1. PdBaP2 (#63): DFT-r2SCAN average volume per atom 23.9 Å3/atom
2. PdMg2Sb (#225): DFT-PBEsol average volume per atom 19.1 Å3/atom